Computed values

r2SCAN run on Ca₂YZn₂ (space group P4/mbm, No. 127) finished: electron occupation of the 4d subshell per yttrium atom = 2.7, centroid of the occupied Y 4d PDOS (E_F = 0) = -1.17 eV, electron occupation of the 3d subshell per zinc atom = 10, centroid of the occupied Zn 3d PDOS (E_F = 0) = -7.36 eV